crystal  symmetry  case  functional  remark  result
Si2Se  Cmcm  bromine replacing selenium, at the chemical potential limit most favorable to the defect  r2SCAN+rVV10 with HSE06 band edges  -  defect formation enthalpy with the Fermi energy at midgap 1.35 eV
Ge3SeS2  P2_1/m  electron self-trapping  r2SCAN+rVV10  no self-trapped carrier was found  trapping energy E_trap 0.00 eV
Ba4Zr3TiO12 (110) surface  I4mm  outermost layer half a layer of O, subsurface Ba2Zr2O2, from the bulk band edges  DFT-HSE06  -  EA 2.81 eV
Zr6RhBi2 (0001) surface  P-62m  outermost layer Zr3Bi2, subsurface Zr3Rh  DFT-r2SCAN  -  electron work function 3.75 eV
ordered GaAs0.25P0.75  P-43m  neutral gallium vacancy, Ga-rich regime  DFT-r2SCAN  -  energy of formation with atoms fixed at their unrelaxed positions 4.71 eV
GeS2  I-42d  Ge vacancy, in the growth that favours it most  r2SCAN with HSE06 band edges  further charges may be stable  defect formation enthalpy with the Fermi energy at midgap 1.90 eV
Ba4MgSi2N6  Fddd  silicon-on-magnesium antisite  r2SCAN with HSE06 band edges  further charges may be stable  zero-phonon line energy E_ZPL for capture of a hole by the defect with charge +1 1.66 eV; reorganization energy for hole capture by the q = +1 defect 1.27 eV; mean phonon energy of the q → q + 1 hole-capture transition with q = +1 41 meV; lower-bound estimate of the Huang–Rhys parameter S for hole trapping in charge state +1 31.2; classical activation energy for non-radiative capture of a hole by the defect with charge +1 0.03 eV
Cu6Zn3As4S12  R3  (01-12) surface, ending in CuS over CuS and Zn  DFT-r2SCAN  -  electron work function 5.20 eV